DFT results

With r2SCAN, we obtain for rhombohedral Ga2AuLa (space group No. 166) (+3% biaxial strain in the (0001) plane, other dimensions held) a lowest zone-center optical phonon frequency (negative if imaginary) of 62.58 cm⁻¹.
Calculations on rhombohedral NaGaO2 (sodium metagallate) (space group No. 166) (+3% biaxial strain in the (0001) plane) with HSE06 yield a lowest zone-center optical phonon frequency (negative if imaginary) of 160.8 cm⁻¹.
With SevenNet-l3i5+D3(BJ) (machine-learned potential), we obtain for alpha-As2Te3 (space group C2/m) a lowest zone-center optical phonon frequency (negative if imaginary) of 35.24 cm⁻¹.
Calculations on trigonal Al5GaSbAs5 (space group No. 156) with SevenNet-0 (machine-learned potential) yield a lowest zone-center optical phonon frequency (negative if imaginary) of 35.18 cm⁻¹.
Calculations on trigonal PbGe5 (space group No. 156) with r2SCAN (remark: metallic, and in good metals electrons carry most of the heat; the lattice part leaves out scattering by electrons, so may be too high) yield a lowest zone-center optical phonon frequency (negative if imaginary) of 36.89 cm⁻¹, an orientation-averaged phonon thermal conductivity at 300 K of 13.39 W/mK, a κ_L (⊥ c, 300 K) of 15.82 W/mK and an average lattice thermal conductivity of the isotopically pure crystal at 300 K of 14.25 W/mK.
Calculations on cubic LiPd7 (space group No. 225) with HSE06 yield a lowest zone-center optical phonon frequency (negative if imaginary) of 94.57 cm⁻¹.
Calculations on Ti6Sn2O (space group P-3m1) with MACE-MPA-0 (machine-learned potential) yield a lowest zone-center optical phonon frequency (negative if imaginary) of 99.42 cm⁻¹.
With HSE06+D3(BJ), we obtain for rhombohedral ordered ZnSi0.5Ge0.5Se3 (space group No. 146) (-0.75% uniaxial strain along [0001]) a lowest zone-center optical phonon frequency (negative if imaginary) of 40.98 cm⁻¹.